Co2NiSi6 (P-3m1) (-1% biaxial strain in the (0001) plane) was studied in r2SCAN+rVV10, where its computed band gap equals 0.00 eV. Within PBE+D3, In2AlN2Sb (No. 44) is found to have a computed band gap of 0.00 eV. Ge2Sc2Te5 (No. 164) (-0.75% [0001] uniaxial strain) was studied in B3LYP, where its computed band gap equals 1.50 eV. W2Nb2Se7Te (Pm) (+3% biaxial strain in the (001) plane) was studied in r2SCAN+rVV10, where its computed band gap equals 0.00 eV.